DFT results

PBE gives La8In2N5 [Cmmm] an E_f of -0.98 eV atom⁻¹.
r2SCAN+rVV10 gives orthorhombic perovskite potassium cadmium fluoride an E_f of -2.73 eV atom⁻¹.